Calculated properties

1. MoAs4 (C2/c): r²SCAN intensity reflection coefficient at 450 nm 48 %, intensity reflection coefficient at 550 nm 45 %, intensity reflection coefficient at 633 nm 44 %, intensity reflection coefficient at 650 nm 44 %
2. CuNi₉Ti₂ (P4/mmm): r²SCAN intensity reflection coefficient at 450 nm 66 %, intensity reflection coefficient at 550 nm 63 %, intensity reflection coefficient at 633 nm 66 %, intensity reflection coefficient at 650 nm 67 %
3. MnCoAlSi (Pmmm): r²SCAN intensity reflection coefficient at 450 nm 42 %, intensity reflection coefficient at 550 nm 44 %, intensity reflection coefficient at 633 nm 45 %, intensity reflection coefficient at 650 nm 45 %
4. AlY₄Se₃ (Pm3̄m): r²SCAN intensity reflection coefficient at 450 nm 36 %, intensity reflection coefficient at 550 nm 32 %, intensity reflection coefficient at 633 nm 40 %, intensity reflection coefficient at 650 nm 42 %
5. Al₂Ba₃Ge₂ (Immm): r²SCAN intensity reflection coefficient at 450 nm 45 %, intensity reflection coefficient at 550 nm 41 %, intensity reflection coefficient at 633 nm 42 %, intensity reflection coefficient at 650 nm 43 %
6. Y₈Si₃Te₃S (R3̄m): r2SCAN+rVV10 intensity reflection coefficient at 450 nm 36 %, intensity reflection coefficient at 550 nm 34 %, intensity reflection coefficient at 633 nm 41 %, intensity reflection coefficient at 650 nm 41 %
7. Ti2RhIn (P4/mmm): r²SCAN intensity reflection coefficient at 450 nm 53 %, intensity reflection coefficient at 550 nm 52 %, intensity reflection coefficient at 633 nm 55 %, intensity reflection coefficient at 650 nm 56 %
8. PdZrHf (I4mm): r²SCAN intensity reflection coefficient at 450 nm 55 %, intensity reflection coefficient at 550 nm 60 %, intensity reflection coefficient at 633 nm 62 %, intensity reflection coefficient at 650 nm 62 %